First-principles data

Ga2Al2Sb3As in R3m was studied in PBE (remark: doubtful), where its heat of formation equals -0.17 eV/atom.